r2SCAN+rVV10 on rescaled rev-vdW-DF2 geometries run on oxygen diffusion from below toward the Ir(111) surface, O coverage 10.3 atoms/nm² (6 per cell), most weakly bound atom moving from its most stable subsurface site (depth ≤ 2.15 Å) to its most stable surface site, the rest staying adsorbed (remark: not checked against measurements; the saddle leads to a state with a displaced host atom) finished: effective barrier for the overall process, ZPE not included = 0.49 eV
r2SCAN meta-GGA run on amorphous InGaZnO₄, Zn atom (neighbours O at 1.96, 1.97, 1.97 and 2.08 Å; H at 1.73 Å; nearest metal Zn at 2.79 Å; 1.73 Å from the defect) at interstitial H (charge 0; as H on metal; nearest metals Zn at 1.7 Å, Zn at 1.8 Å, In at 2.4 Å, Zn at 2.5 Å and In at 3.2 Å) (remark: a learned potential made the glass; the isotropic part lacks core polarization; this form is never the stable one in HSE06) finished: a_iso(⁶⁷Zn) = -38.0 MHz, ⁶⁷Zn hyperfine principal value (smallest in magnitude) = -25.7 MHz, ⁶⁷Zn hyperfine principal value (intermediate in magnitude) = -35.8 MHz, ⁶⁷Zn hyperfine principal value (largest in magnitude) = -52.5 MHz
PBEsol ΔSCF on r2SCAN+rVV10 geometries run on bare RuAl(110), surface Ru atom (bonded to 6 Al and 4 Ru, and to F of the adsorbate; level with the adsorbate-free surface's top heavy atom) beside reacted ClF3 (split into Cl (on Al and Ru), F (on Al and Ru) and 2 × F (on Al)), coverage 1.00 per nm² (remark: its lab check passed, but had no case like this; other products may be lower) finished: XPS chemical shift of Ru 3d5/2 from the substrate component = -0.17 eV
HSE06 hybrid DFT run on diamond cubic Si (Fd-3m), S on Si's site, charge +1, spin 1/2, about C3v symmetry, nucleus: S with 4 Si at 2.42 to 2.46 Å, part of the defect, 2.45 Å from the atom with the most spin finished: e²Qq/h of ³³S = -0.43 MHz, quadrupole asymmetry parameter = 0.00, atomic spin population (Voronoi partitioning) = 0.042 electrons, net s-electron spin within the atom's projector augmented-wave sphere = 0.058 electrons, l = 1 component of the spin population in the atom's PAW sphere = -0.020 electrons, integrated d spin density inside the atomic PAW sphere = 0.001 electrons
PBE0-D3(BJ)//ωB97X-D3(BJ) run on gas-phase ion-pair formation e⁻ + Si(OH)(OtBu)3 → Si(OtBu)3⁺ + OH⁻ + e⁻ (remark: not checked against measurements) finished: thermodynamic energy threshold E_thr at 0 K = 9.49 eV
optB88-vdW//rev-vdW-DF2 run on MoOCl* → MoCl* + O* on Mo(110) with 10.7 × 10¹⁴ O atoms/cm² present beforehand, supercell area of 1.12 nm² (remark: the same calculation in rev-vdW-DF2 missed its lab check on clean surfaces' barriers; the layer rearranges into a higher form than its reference, and a lower one may exist; the layer has a lower arrangement that the search missed; the barrier may be too high, as the path starts above the reactants' lowest state; the saddle has no imaginary mode on a rigid slab) finished: energy barrier for the surface reaction from the adsorbed initial state = 1.11 eV
r2SCAN meta-GGA run on F at the Ir/TiN coincidence phase boundary with (111) planes facing each other and N-terminated TiN, 1.02 nm² of interface per solute atom, surface cell ratio 16:13, relative rotation 13.9°, residual TiN strain 0.8% / 0.8% (remark: not checked against measurements; an idealized interface, with no sites tried inside the TiN) finished: ΔE_seg for the most stable segregation site, bulk Ir substitutional reference (negative = attractive) = -3.37 eV
rev-vdW-DF2 run on reaction Rh(acac)(CO)2* → Rh(acac)(CO)* + CO* on Rh(111) precovered with 10.2 O per nm², 1.57 nm² cell, acac: acetylacetonate (remark: DFT didn't follow the whole path) finished: rhodium-carbon distance in the activated complex (bond being broken) = 2.51 angstrom, TS imaginary mode frequency with a frozen slab (absolute value) = 130 cm⁻¹, Q_ads^TS (Bader, net) = 0.59 e, ZPE correction to the forward barrier = -0.03 eV
r2SCAN meta-GGA run on monoclinic ZrO₂, gallium-nitrogen pair (Ga_Zr–N_O), charge +2, at a 3-fold site of O, C1 symmetry, local vibrational mode: the only one finished: fraction of the mode's kinetic energy localized on the defect's N atom = 0.55, normalized kinetic energy distribution (KED) weight in the mode for a neighboring O atom 1.41 Å away from the defect's N = 0.31, normalized kinetic energy distribution (KED) weight in the mode for a neighboring O atom 1.45 Å away from the defect's N = 0.13
RPBE on r2SCAN geometries run on VSi₂ (P6₂22, No. 180), [0001](011̄0) slip, d = 0.64 Å between the atomic planes on either side of the cut (remark: not checked against measurements) finished: unstable SFE with out-of-plane relaxation only = 2788 mJ/m²
r2SCAN meta-GGA run on monoclinic HfO2 (P21/c), interstitial F next to interstitial F, charge -2, atom: Hf with 7 O at 2.05 to 2.30 Å and 1 F at 2.14 Å, 2.1 Å from the defect finished: Hf Bader charge q (ground state) = 2.66 e, change in Hf Bader charge relative to the perfect crystal = 0.01 e
B2GP-PLYP-D3(BJ)//ωB97X-D3(BJ) run on gas-phase dissociative ionization e⁻ + AlMe3(AsH3) → AlMe3⁺ + AsH3 + 2 e⁻ (remark: not checked against measurements) finished: thermodynamic energy threshold E_thr at 0 K = 9.22 eV